crystal  space group  method  spin-wave bandwidth from exchange constants fitted to magnetic orderings [meV]  paramagnetic Curie temperature θp by total-energy mapping of magnetic orders [K]  magnon velocity from energy mapping [km/s]  mean-field Néel temperature T_N from energy mapping [K]
CsFeO2  Fd-3m  r²SCAN+U fit to orders  156  -1680  50.6  1533